Crystal & Symmetry & Functional & Result \\
\hline
K2Sn2O3 & C2/m & the study of doping limits (r2SCAN, against HSE06's band edges) & n-type doping limit below the conduction band minimum -0.08 eV \\
Be$_4$CdTe$_5$ & #119 & the study of doping limits (r2SCAN+rVV10, against HSE06's band edges) & n-type doping limit below the conduction band minimum 1.00 eV; lowest Fermi level attainable by p-type doping, referenced to the VBM -0.83 eV; min(n-type doping limit below CBM, p-type doping limit above VBM) -0.83 eV \\
InRbTe$_2$ & #140 & the study of doping limits (r2SCAN, against HSE06's band edges) & n-type doping limit below the conduction band minimum -0.11 eV \\
Sm3Re2O9 & P-1 & the study of doping limits (r2SCAN, against HSE06's band edges) & n-type doping limit below the conduction band minimum -0.43 eV; lowest Fermi level attainable by p-type doping, referenced to the VBM 0.01 eV; min(n-type doping limit below CBM, p-type doping limit above VBM) -0.43 eV \\
InZnAsSe & #160 & the study of doping limits (r2SCAN+rVV10, against HSE06's band edges) & n-type doping limit below the conduction band minimum -0.04 eV \\
Cu$_4$Ca$_3$SrN$_4$ & #111 & the study of doping limits (r2SCAN, against HSE06's band edges) & n-type doping limit below the conduction band minimum -0.72 eV; lowest Fermi level attainable by p-type doping, referenced to the VBM -0.59 eV \\
ordered Mg$_{0.75}$Zn$_{0.25}$Te & #215 & the study of doping limits (r2SCAN+rVV10, against HSE06's band edges) & n-type doping limit below the conduction band minimum 0.28 eV \\
K15In7Ir8O30 & C2/m & the study of doping limits (r2SCAN, against HSE06's band edges) & n-type doping limit below the conduction band minimum 2.26 eV; lowest Fermi level attainable by p-type doping, referenced to the VBM -1.04 eV \\
BiAl2Se4 & P4/nnc & the study of doping limits (r2SCAN+rVV10, against HSE06's band edges) & n-type doping limit below the conduction band minimum 0.48 eV \\
MgHgCd2Se4 & I-42m & the study of doping limits (r2SCAN+rVV10, against HSE06's band edges) & n-type doping limit below the conduction band minimum -0.27 eV; lowest Fermi level attainable by p-type doping, referenced to the VBM 0.14 eV \\
Cu$_2$Ca$_8$O$_9$ & #12 & the study of doping limits (r2SCAN, against HSE06's band edges) & n-type doping limit below the conduction band minimum 2.01 eV \\
Ga$_2$Li$_3$N$_3$ & #166 & the study of doping limits (r2SCAN, against HSE06's band edges) & n-type doping limit below the conduction band minimum 0.52 eV \\